Calculations on atomic oxygen adsorbed on the Mo(110) surface with 2.3 preadsorbed acetylacetonate ligands per nm² (1.75 nm² cell, acac: acetylacetonate) with r2SCAN+rVV10//rev-vdW-DF2 (remark: the same calculation in rev-vdW-DF2 missed its lab check on clean surfaces; the layer has a lower arrangement that the search missed) yield a formation energy relative to H$_2$O(g) and H$_2$(g) of -2.03 eV.
With DFT (r2SCAN), we obtain for a Si vacancy near the interface in a HfO$_2$/SiO$_2$/Si(110) stack (2.7 Å into the Si from interface 4, the lower (110) face of Si against SiO2, at a site bonded to 4 Si, Fermi level at the VBM of Si, against Si) (remark: one site in one model; not checked against measurements) a formation energy for a defect charge of -1 of 3.54 eV and a formation energy for a defect charge of -2 of 4.41 eV.
Calculations on atomic H on Cp-precovered Ir(211) (1.6 Cp/nm²) (slab cell with a surface area of 1.82 nm²) with r2SCAN+rVV10//rev-vdW-DF2 (remark: the same calculation in rev-vdW-DF2 missed its lab check on clean surfaces) yield a formation energy relative to H$_2$(g) of -0.90 eV.
With DFT (r2SCAN), we obtain for F on O's site in amorphous In-Ga-Zn oxide (In:Ga:Zn = 3:1:1) (at an O site originally bonded to In at 2.06 Å, In at 2.06 Å, In at 2.17 Å, Fermi level at the conduction band minimum, against ½F2 and ½O2) (remark: a learned potential made the glass; not checked against measurements; one site in one model; it settled at another place or with other bonds; includes a lasting rearrangement of the glass) an energy of formation for charge state +1 of -1.77 eV.